Calculated properties

Task: estimate the GGA-PBEsol result for Au substituting for Pd in MoSi2-type Ti2Pd [I4/mmm] (1 in 9).
Answer: substitution energy 0.4 eV

Q: What does HSE give for indium at the germanium position (In$_\text{Ge}$) (site 1 of 6) in SnGe$_{3}$Si [Cm] (1 out of 18) (remark: doubtful: it includes the strain energy of another functional's geometry)?
A: The substitution energy is 0.8 eV.

Q: What does r2SCAN+SOC give for lead at the titanium position (Pb$_\text{Ti}$) (14-fold site) in Ti$_{4}$GeN$_{2}$ [Cmcm] (1 out of 24) (remark: doubtful: it includes the strain energy of another functional's geometry)?
A: The substitution energy is 5.2 eV.

Task: estimate the r²SCAN result for zinc at the germanium position (Zn$_\text{Ge}$) (5-fold site) in lanthanum scandium rhodium germanide (La$_{2}$ScRh$_{4}$Ge$_{3}$) [C222] (1 out of 9).
Answer: substitution energy 1.3 eV